First-principles data

BaCa2VF8 (space group #10) was studied in r²SCAN+U, where its mean Bader basin volume V_Bader of Ba equals 22.6 Å^3, its mean Bader basin volume V_Bader of Ca equals 11.9 Å^3, its mean Bader basin volume V_Bader of V equals 11.2 Å^3 and its mean Bader basin volume V_Bader of F equals 14.6 Å^3. Within r²SCAN+rVV10, C9H12N2O3S (space group P-1) is found to have a mean Bader basin volume V_Bader of C of 9.1 Å^3, a mean Bader basin volume V_Bader of H of 5.7 Å^3, a mean Bader basin volume V_Bader of O of 16.4 Å^3, a mean Bader basin volume V_Bader of N of 18.0 Å^3 and a mean Bader basin volume V_Bader of S of 17.1 Å^3. Within r²SCAN+rVV10, CsTl2YI6 (space group #146) is found to have a mean Bader basin volume V_Bader of Cs of 40.9 Å^3, a mean Bader basin volume V_Bader of Tl of 34.2 Å^3, a mean Bader basin volume V_Bader of Y of 16.2 Å^3 and a mean Bader basin volume V_Bader of I of 54.7 Å^3. Within DFT-r2SCAN, Sc3CuSi3 (space group #12) is found to have a mean Bader basin volume V_Bader of Sc of 11.6 Å^3, a mean Bader basin volume V_Bader of Cu of 15.7 Å^3 and a mean Bader basin volume V_Bader of Si of 22.8 Å^3. Within DFT-r2SCAN, BiB3S6 (space group #1) is found to have a mean Bader basin volume V_Bader of Bi of 25.5 Å^3, a mean Bader basin volume V_Bader of B of 3.8 Å^3 and a mean Bader basin volume V_Bader of S of 23.0 Å^3. LiDySn (space group #186) was studied in DFT-r2SCAN, where its mean Bader basin volume V_Bader of Li equals 3.6 Å^3, its mean Bader basin volume V_Bader of Dy equals 20.1 Å^3 and its mean Bader basin volume V_Bader of Sn equals 45.3 Å^3. Ba4FeNbO8 (space group #14) was studied in r²SCAN+U, where its mean Bader basin volume V_Bader of Ba equals 23.7 Å^3, its mean Bader basin volume V_Bader of Fe equals 10.1 Å^3, its mean Bader basin volume V_Bader of Nb equals 9.0 Å^3 and its mean Bader basin volume V_Bader of O equals 15.3 Å^3. Y3IrAl3Ge2 (space group #189) was studied in DFT-r2SCAN, where its mean Bader basin volume V_Bader of Y equals 15.6 Å^3, its mean Bader basin volume V_Bader of Ir equals 38.0 Å^3, its mean Bader basin volume V_Bader of Al equals 10.5 Å^3 and its mean Bader basin volume V_Bader of Ge equals 30.5 Å^3. Within DFT-r2SCAN, ThCoSn (space group #189) is found to have a mean Bader basin volume V_Bader of Th of 22.8 Å^3, a mean Bader basin volume V_Bader of Co of 17.3 Å^3 and a mean Bader basin volume V_Bader of Sn of 22.9 Å^3. Within DFT-r2SCAN, Ca2(Cl2)(SO4)2 (space group #12) is found to have a mean Bader basin volume V_Bader of Ca of 12.8 Å^3, a mean Bader basin volume V_Bader of S of 3.4 Å^3, a mean Bader basin volume V_Bader of Cl of 27.8 Å^3 and a mean Bader basin volume V_Bader of O of 16.4 Å^3. BaSr3Pd8 (space group R3m) was studied in DFT-r2SCAN, where its mean Bader basin volume V_Bader of Ba equals 23.2 Å^3, its mean Bader basin volume V_Bader of Sr equals 17.8 Å^3 and its mean Bader basin volume V_Bader of Pd equals 21.2 Å^3. BaMgRuIn2 (space group #123) was studied in DFT-r2SCAN, where its mean Bader basin volume V_Bader of Ba equals 30.3 Å^3, its mean Bader basin volume V_Bader of Mg equals 10.9 Å^3, its mean Bader basin volume V_Bader of Ru equals 35.2 Å^3 and its mean Bader basin volume V_Bader of In equals 30.6 Å^3. Within DFT-r2SCAN, PdRhTe3 (space group #36) is found to have a mean Bader basin volume V_Bader of Pd of 18.2 Å^3, a mean Bader basin volume V_Bader of Rh of 18.3 Å^3 and a mean Bader basin volume V_Bader of Te of 26.8 Å^3. Within DFT-r2SCAN, MgCdPdO4 (space group #74) is found to have a mean Bader basin volume V_Bader of Mg of 4.6 Å^3, a mean Bader basin volume V_Bader of Cd of 16.8 Å^3, a mean Bader basin volume V_Bader of Pd of 11.3 Å^3 and a mean Bader basin volume V_Bader of O of 12.8 Å^3. Within DFT-r2SCAN, ordered FeSe0.5S1.5 (space group #6) is found to have a mean Bader basin volume V_Bader of Fe of 9.4 Å^3, a mean Bader basin volume V_Bader of Se of 17.5 Å^3 and a mean Bader basin volume V_Bader of S of 16.4 Å^3. Ni2PdTiO6 (space group R3) was studied in r²SCAN+U, where its mean Bader basin volume V_Bader of Ni equals 8.7 Å^3, its mean Bader basin volume V_Bader of Pd equals 10.8 Å^3, its mean Bader basin volume V_Bader of Ti equals 7.0 Å^3 and its mean Bader basin volume V_Bader of O equals 11.1 Å^3. Within DFT-r2SCAN, CaHfRh4Si4 (space group #123) is found to have a mean Bader basin volume V_Bader of Ca of 12.5 Å^3, a mean Bader basin volume V_Bader of Hf of 14.5 Å^3, a mean Bader basin volume V_Bader of Rh of 18.8 Å^3 and a mean Bader basin volume V_Bader of Si of 13.9 Å^3. Within DFT-r2SCAN, Ce5Th3N8 (space group #166) is found to have a mean Bader basin volume V_Bader of Ce of 18.8 Å^3, a mean Bader basin volume V_Bader of Th of 19.6 Å^3 and a mean Bader basin volume V_Bader of N of 14.8 Å^3. Ir2In2B (space group Immm) was studied in DFT-r2SCAN, where its mean Bader basin volume V_Bader of Ir equals 19.6 Å^3, its mean Bader basin volume V_Bader of In equals 16.4 Å^3 and its mean Bader basin volume V_Bader of B equals 7.7 Å^3. Ni4ZnSb (space group #12) was studied in DFT-r2SCAN, where its mean Bader basin volume V_Bader of Ni equals 11.6 Å^3, its mean Bader basin volume V_Bader of Zn equals 11.2 Å^3 and its mean Bader basin volume V_Bader of Sb equals 16.5 Å^3. Within r²SCAN+rVV10, Li2TlBiCl6 (space group #148) is found to have a mean Bader basin volume V_Bader of Li of 3.7 Å^3, a mean Bader basin volume V_Bader of Tl of 33.0 Å^3, a mean Bader basin volume V_Bader of Bi of 20.0 Å^3 and a mean Bader basin volume V_Bader of Cl of 32.2 Å^3. TiZnAl (space group #74) was studied in DFT-r2SCAN, where its mean Bader basin volume V_Bader of Ti equals 13.0 Å^3, its mean Bader basin volume V_Bader of Zn equals 19.0 Å^3 and its mean Bader basin volume V_Bader of Al equals 13.6 Å^3. LiFeGaF6 (space group #102) was studied in r²SCAN+U, where its mean Bader basin volume V_Bader of Li equals 3.0 Å^3, its mean Bader basin volume V_Bader of Fe equals 9.6 Å^3, its mean Bader basin volume V_Bader of Ga equals 6.5 Å^3 and its mean Bader basin volume V_Bader of F equals 13.3 Å^3. Within DFT-r2SCAN, LaRhIn3 (space group #62) is found to have a mean Bader basin volume V_Bader of La of 24.9 Å^3, a mean Bader basin volume V_Bader of Rh of 22.1 Å^3 and a mean Bader basin volume V_Bader of In of 24.4 Å^3.